First-principles data

| Compound | Case | Theory | Remark | Quadrupole coupling C_Q of ⁷¹Ga [MHz] | Field-gradient asymmetry η |
|---|---|---|---|---|---|
| low-density a-InGaZnO4 (ρ = 5.24 g/cm³) | Ga atom (bonded to 4 O; 3.88 Å from the defect) at an O vacancy (charge 0; the missing O was bonded to 2 Ga and 1 Zn; nearest metals Ga at 1.7 Å, Ga at 1.8 Å, Zn at 1.9 Å, Zn at 2.9 Å and Zn at 3.6 Å) | r2SCAN meta-GGA | such values missed their lab check; a learned potential made the glass | -7.2 | 0.45 |